compound  space group  system  method  remark  result  experimental value
(001) Pb3SSe2 surface  No. 71  6.5 Å thick layer  DFT (PBE)  -  E_surf 0.5 J/m2  -
HfTi3N4  No. 12  neutral O at an interstitial site (O(i)), 32 atoms per supercell, pure elements as reference  r2SCAN meta-GGA  doubtful: it includes the strain energy of another functional's geometry  ΔEf 1.3 eV  -
CdZnAl2Ga2O8  Imm2  -  MACE-MPA-0 (machine-learned potential)  -  enthalpy of formation -2.3 eV atom⁻¹  -
Ga2AlSb3  No. 156  neutral Ga vacancy defect (VGa) (site 1 of 2), 24 atoms per supercell, pure elements as reference  rSCAN  doubtful: it includes the strain energy of another functional's geometry  ΔEf 2.6 eV  -
hexagonal zinc metatitanate  -  -  SevenNet-0 (machine-learned potential)  -  enthalpy of formation -2.4 eV atom⁻¹  formation enthalpy -309.1 kcal/mol (298 K)
(110) Sc2GaAlN4 surface  No. 123  10.8 Å thick layer  DFT (PBEsol)  -  E_vac − E_CBM 3.4 eV  -
(110) 3C-silicon carbide surface  -  hydrogen-terminated film, 9.2 Å thick  r2SCAN meta-GGA  doubtful: it includes the strain energy of another functional's geometry  surface energy γ relative to the bulk crystal and gas-phase H2 -0.022 J/m2  -
Tb3Al  No. 221  -  CHGNet 0.3.0 (machine-learned potential)  -  volume per atom 27 Å³ per atom  -